First-principles data

4H-SiC, Be-As pair (BeSi–AsSi) by r2SCAN meta-GGA => pairing energy for As_Si^{+} + Be_Si^{-} -> (As_Si-Be_Si)^{0} (energy released on pairing) 0.56 eV, pairing energy for As_Si^{+} + Be_Si^{2-} -> (As_Si-Be_Si)^{-} (energy released on pairing) 0.97 eV
wurtzite GaN in P63mc, Cd on Ga's site next to interstitial H by HSE06 hybrid DFT => pairing energy for Fermi level at the valence band maximum (energy released on pairing) 0.70 eV, pairing energy for Fermi level in the middle of the gap (energy released on pairing) 1.17 eV, pairing energy for Fermi level at the conduction band minimum (energy released on pairing) 0.44 eV, pairing energy for neutral defects (energy released on pairing) 3.90 eV
rutile SnO2, tin–oxygen divacancy (VSn–VO) by HSE06 hybrid DFT (remark: the host may rearrange around v_O–v_Sn(+1); v_O–v_Sn can rearrange into a lower defect; the host may rearrange around v_Sn(-1); v_Sn can rearrange into a lower defect) => pairing energy for V_O^{2+} + V_Sn^{-} -> (V_O-V_Sn)^{+} (energy released on pairing) 3.04 eV
m-ZrO2, F-Nb pair (F_i–Nb_Zr) by r2SCAN meta-GGA (remark: Nb_Zr–F_i can rearrange into a lower defect; F_i can rearrange into a lower defect) => pairing energy for Nb_Zr^{+} + F_i^{-} -> (Nb_Zr-F_i)^{0} (energy released on pairing) 0.25 eV, pairing energy for Nb_Zr^{0} + F_i^{-} -> (Nb_Zr-F_i)^{-} (energy released on pairing) 0.11 eV, pairing energy for Nb_Zr^{-} + F_i^{-} -> (Nb_Zr-F_i)^{2-} (energy released on pairing) 0.02 eV